Computed values

1. bare W(110), ordered monolayer of the sulfonic acid C10H5F17O3S (R-SO3H → RSO3* + ½ H2, R = 1H,1H,2H,2H-perfluorodecyl): optB88-vdW on rev-vdW-DF2 geometries (remark: not checked against measurements; a small difference, which magnifies errors) reaction energy ΔE_r per molecule inserted into the monolayer (from 2.36 to 2.83 molecules/nm², negative if downhill) -3.9 eV, reaction energy ΔE_r per molecule inserted into the monolayer (from 2.83 to 3.54 molecules/nm², negative if downhill) -3.7 eV
2. the reaction HN(CH3)2* → N(CH3)2* + H* on Ru(0001): harmonic transition-state theory on RPBE//rev-vdW-DF2 log10 of the forward rate constant in s⁻¹ at 200 °C 3.2, log10 of the forward rate constant in s⁻¹ at 300 °C 5.0, log10 of the forward rate constant in s⁻¹ at 400 °C 6.3, log10 of the reverse rate coefficient in s⁻¹ per surface site at 300 °C, for unit coverages of the reacting species 4.2, common logarithm of the reaction probability per molecule striking the surface from the gas at 300 °C -8.8
3. TiN(111), with a full layer of O in the places of the next N, and H on one O in three, carrying the product of O-H* + RuO4 → O* and (RuO4·H)*, reaction RuO3(OH)* + H2 → RuHO3* + H2O, 0.93 nm² supercell: r2SCAN+rVV10 (remark: the reference surface relaxed to a lower form) Bader charge of the reacting Ru atom at the transition state 1.41 e, Bader charge of the reacting O atom at the transition state -1.02 e
4. aqueous [Pd(NH2OH)2(H2O)2]²⁺, square planar, singlet, ligand bound by 2 amine N, protonated at O on N ×2; ligand, in any protonation state: hydroxylamine: B3LYP-D4/C-PCM with 12 explicit outer waters average Pd–N(amine) bond length 2.021 Å, ⟨r(Pd–OH2)⟩ 2.095 Å, number of hydrogen bonds donated to outer-sphere water molecules 8, H-bond count with outer waters (solute as acceptor) 2
5. amorphous In-Zn oxide (In:Zn = 1:2), O atom (neighbours Zn at 1.91 Å (which has 4 O), Zn at 1.98 Å (5 O), In at 2.07 Å (6 O), Zn at 2.12 Å (5 O)), defect-free, quenched sample 2: r2SCAN meta-GGA (remark: not checked against measurements; a learned potential made the glass) O 1s XPS binding energy shift (initial-state approximation) referenced to the mean of all O sites in the defect-free film -0.32 eV
6. two H trapped at one O vacancy in amorphous Ga–Zn–O with an Ga:Zn cation ratio of 1:1, E_F − E_CBM = 0, vs. ½O2 and ½H2: HSE06 hybrid DFT (remark: a learned potential made the glass; not checked against measurements) standard deviation of the defect formation energy across sites (q = +2) 0.55 eV, standard deviation of the defect formation energy across sites (q = 0) 0.38 eV
7. polar orthorhombic (Pca21) ZrO2 with Sr on 3.12% of the cation sites and compensating vacancies on 1.56% of the O sites, fully relaxed Zr31SrO63 supercell, one special quasi-random structure: r2SCAN+rVV10 (remark: not checked against measurements) isotropic aggregate bulk modulus, (K_V + K_R)/2 201 GPa, shear modulus (Voigt–Reuss–Hill average) 102 GPa
8. CH3NH2_ads → CH3NH_ads + H_ads on silicon-terminated CoSi2(111): rev-vdW-DF2 (remark: this method missed its lab check) activation barrier relative to the adsorbed reactant 0.92 eV, energy of the activated complex relative to the reactant in the gas phase -0.24 eV
9. near-interface Si dangling bond with two C and one N back-bonds at nitrided SiO2 on 4H-SiC(11-20), 0.6 Å into the 4H-SiC from interface 1, total charge 0, reaction: Si-H + HF → Si-F + H2: RPBE (remark: one path at one site in one model; not checked against measurements) initial-state energy relative to the isolated neutral passivated site and gas-phase HF 0.67 eV, transition-state energy relative to the isolated neutral passivated site and gas-phase HF 1.78 eV, E(separated products) − E(separated reactants) -1.13 eV
10. amorphous Al2O3 with 7.2 OH per nm², carrying the product of Mo(cht)(CO)3 → Mo(cht)(CO)2* + CO, reaction Mo(cht)(CO)2* + H2 → MoH(CO)2(cht·H)*, in-plane cell area 1.11 nm², pressure of the gas 10 Pa: transition-state theory on optB88-vdW//r2SCAN+rVV10 (remark: not checked against measurements; a higher saddle may lie on the way; one patch of a glass that a learned potential made; the slab has a lower form; with estimated vibrations) log k (base 10, k in s⁻¹) for the surface reaction from the adsorbed state at 250 °C 1.0
11. wurtzite GaN (space group P63mc), B on Ga's site next to a vacancy of N, charge +3, atom: N with 1 B at 1.52 Å and 3 Ga at 2.03 to 2.06 Å, 1.5 Å from the defect: r2SCAN meta-GGA ground-state Bader charge of N -1.82 e, Bader charge difference Δq of N (defective minus pristine crystal) -0.21 e
12. the gas-phase dissociation ZnCl(NC4H8) → Zn(NC4H8) + Cl, ligand: pyrrolidino: B2GP-PLYP-D3(BJ)//ωB97X-D3(BJ) (remark: not checked against measurements) bond dissociation energy at 0 K 4.52 eV
13. Ruddlesden-Popper Sr2HfO4, (001) film at 0% biaxial strain, space group P42/ncm, the ideal Ruddlesden-Popper cell's axes a ≤ b, single domain at 0 K and fixed strain: DFT-LDA (remark: not checked against measurements) average static dielectric constant 19.5, static dielectric constant ε_s normal to the film plane 14.1, static relative permittivity along the a axis 22.3, b-axis static k value 22.3, static relative permittivity along the c axis 14.1
14. ferroelectric LiNbO3 (space group R3c), S on O's site: DD-RSH-CAM (remark: this charge state isn't settled) d_min(S–Li), q = -1 2.21 Å, magnitude of the S displacement from its lattice site for defect charge -1 0.41 Å
15. gaseous MoO2(acac)⁺, singlet, cation of: (acetylacetonato)dioxomolybdenum: ωB97X-D3(BJ) energy of zero-point vibrations 3.284 eV
16. Al3Sc (210) surface (space group Pm-3m), outer planes as cut: AlSc/Al2/AlSc/Al2 at depths of 0.0/0.9/1.8/2.7 Å: RPBE//rev-vdW-DF2 (remark: not checked against measurements) specific surface energy (at mid-range chemical potentials) 1.52 J m-2
17. Σ29 (520)[001] symmetric tilt grain boundary in CsCl-type RuAl: r2SCAN meta-GGA (remark: not checked against measurements; a lower structure may exist) GBE 1.417 J m-2, excess volume per unit interface area 0.29 Å
18. bare anatase TiO2(101), ordered monolayer of the thiol C12H23F3S (R-SH → RS* + H*, R = 12,12,12-trifluorododecyl, H* on a surface anion): optB88-vdW on rev-vdW-DF2 geometries (remark: not checked against measurements; a small difference, which magnifies errors; at one density or more, protons moved, so the layer isn't quite the equation's product) reaction energy ΔE_r per molecule inserted into the monolayer (from 2.58 to 3.45 molecules/nm², negative if downhill) -1.9 eV, reaction energy ΔE_r per molecule inserted into the monolayer (from 3.45 to 3.88 molecules/nm², negative if downhill) -2.1 eV
19. single gas-phase pair of neutral Y atoms, different orbitals for different spins, lowest state found: scalar-relativistic r2SCAN ⟨S²⟩ at 0.7 Å 2.00, ⟨S²⟩ at 0.8 Å 2.01, ⟨S²⟩ at 0.9 Å 2.01, ⟨S²⟩ at 1 Å 2.01, ⟨S²⟩ at 1.1 Å 0.00, ⟨S²⟩ at 1.2 Å 6.01
20. single W adatom on free-standing monolayer h-BN containing a B monovacancy with its 3 edge atoms substituted by O, adsorption geometry, 71-atom sheet under periodic boundary conditions: r2SCAN+rVV10 energy of the highest occupied state referenced to the atom-side vacuum level -3.70 eV, LUMO energy relative to the vacuum level on the atom's side -1.78 eV
21. amorphous SiO2 surface with OH at an areal density of 4.1 nm⁻², N atom (in C6H16NSi; bonded to 2 C and Si; accepting an H bond from O) of the adsorbed product of the step O-H* + SiMe3(NEt2) → O-SiMe2(NEt2)* + CH4, at a coverage of 0.69/nm²: r2SCAN ΔSCF on r2SCAN+rVV10 geometries (remark: not checked against measurements; one small patch, and a learned potential made the glass; the surface is metastable, as it has a lower form; the product may have lower forms) core-level N 1s binding-energy shift (relative to N bonded to 2 C and Si in gaseous SiMe3(NEt2)) 0.70 eV, initial-state part of the N 1s shift (relative to N bonded to 2 C and Si in gaseous SiMe3(NEt2)) 1.46 eV, final-state (screening) part of the N 1s shift (relative to N bonded to 2 C and Si in gaseous SiMe3(NEt2)) -0.76 eV
22. substitutional fluorine impurity (F_O) in an amorphous oxide of In and Zn in the atomic ratio 2:1, site: O, original first shell: 3 In at 2.11/2.14/2.16 Å + 1 Zn at 2.39 Å: DD-PBE0 (remark: a learned potential made the glass; not checked against measurements; one site in one model; includes a lasting rearrangement of the glass) (1+/1-) thermodynamic transition level below the conduction band edge -0.79 eV
23. NiAl (space group Pm-3m), slip by 1/2[1-11] on the (110) plane, ε_zz = +3% (z ∥ plane normal), enthalpy at the corresponding fixed σ_zz: r2SCAN meta-GGA Burgers vector magnitude of the slip 2.480 Å
24. isolated neutral H–Se atom pair, lowest-energy electronic state found: scalar-relativistic r2SCAN ε_HOMO(R = 1.2 Å) -6.14 eV